DFT results

formula & symmetry & case & method & result \\
\hline
CuCo$_{2}$CrO$_{4}$ & C2/m & (001)-plane biaxial strain: +1%, cell clamped out of plane & GGA-PBEsol & average distance from each atom to its closest neighbor 1.899 Å; minimum first-shell distance around Cr 1.899 Å; distance from chromium to the furthest atom in its first coordination sphere 1.899 Å \\
Sr$_{3}$Hf$_{2}$O$_{7}$ & I4/mmm & fixed Sr$_{3}$Ru$_{2}$O$_{7}$ cell & GGA-PBE & average distance from each atom to its closest neighbor 2.123 Å; mean Hf-site bond distance (CN = 6) 2.007 Å \\